## amorphous Si70Al30 oxynitride with 15% N
r²SCAN results
remark: a learned potential made the glass
static relative permittivity εr: 5.91

## amorphous Ge53Ti22Si19Nb6 oxide
r²SCAN+rVV10 results
remark: a learned potential made the glass
density ρ: 3.489 g/cm3
Young's modulus: 52.9 GPa
average cation coordination: 4.20
mean nearest-neighbour bond distance: 1.760 angstrom
formation energy per atom: -2.35 eV atom⁻¹

## amorphous Al63La37 oxynitride with 17% N
r²SCAN+rVV10 results
remark: a learned potential made the glass
density ρ: 4.564 g/cm3
Young's modulus: 105 GPa
average cation coordination: 5.06
mean nearest-neighbour bond distance: 2.148 angstrom
formation energy per atom: -3.06 eV atom⁻¹

## amorphous Ag–Si–Te (19 at.% Ag, 11 at.% Si and 70 at.% Te)
r²SCAN+rVV10 results
remark: a learned potential made the glass
density ρ: 6.006 g/cm3
Young's modulus: 27.9 GPa
mean coordination number ⟨r⟩: 3.49
mean nearest-neighbour bond distance: 2.789 angstrom
formation energy per atom: 0.0421 eV atom⁻¹

## amorphous SiMgON (29.9 at.% Si, 6.6 at.% Mg, 57.8 at.% O and 5.7 at.% N)
HSE06 results
remark: a learned potential made the glass
calculated energy gap including band tails: 5.20 eV

## amorphous Ge–Te–S (21 at.% Ge, 40 at.% Te and 39 at.% S)
r²SCAN with HSE06's shift results
remark: a learned potential made the glass
refractive index n at λ = 1550 nm: 3.077

## amorphous Sn–Ge–Te–S (14 at.% Sn, 36 at.% Ge, 19 at.% Te and 31 at.% S)
r²SCAN+rVV10 results
remark: a learned potential made the glass
density ρ: 4.756 g/cm3
Young's modulus: 31.0 GPa
mean coordination number ⟨r⟩: 2.96
mean nearest-neighbour bond distance: 2.587 angstrom
formation energy per atom: -0.144 eV atom⁻¹

## amorphous Bi50Ta50 oxide
r²SCAN+rVV10 results
remark: a learned potential made the glass
Young's modulus: 66.5 GPa
average cation coordination: 5.68
mean nearest-neighbour bond distance: 2.151 angstrom
formation energy per atom: -2.34 eV atom⁻¹